{"compound": "LaAlY2Ag4", "space_group": "P4/nmm", "system": "2 + 2 superlattice", "method": "PBEsol", "calculated band gap E_g [eV]": 0.00}